Simulation summary

compound, symmetry, system, experiment, method, result
Cd2P4SiSn, I-4, -2.4% equibiaxial strain in (110), -, DFT (r2SCAN), theoretical lowest direct bandgap 1.577 eV
BGa3N3P, P3m1, -, -, hybrid DFT (HSE06), theoretical lowest direct bandgap 1.358 eV
InSe2Y, R-3m, -, -, DFT-PBEsol, theoretical lowest direct bandgap 1.294 eV
triclinic CaGe2O5, -, -2% equibiaxial strain in (100), -, hybrid DFT (HSE06), theoretical lowest direct bandgap 4.976 eV; mean biaxial stress (tension positive) -6.294 GPa
BrH2I3Tl2, Fmm2, -1% equibiaxial strain in (001), -, HISS, theoretical lowest direct bandgap 2.865 eV; strain energy per atom 0.549 meV atom⁻¹; mean biaxial stress (tension positive) -0.272 GPa
In2O3, C2/m, -, "In2O3 (cubic, Ia-3): band gap 2.8 eV", LC-ωPBE, theoretical lowest direct bandgap 7.726 eV
Al2GaNP2, Imm2, -, -, hybrid DFT (HSE06), theoretical lowest direct bandgap 1.635 eV
MgZn3S2Se2, R3m, -, -, hybrid DFT (HSE06), theoretical lowest direct bandgap 0.992 eV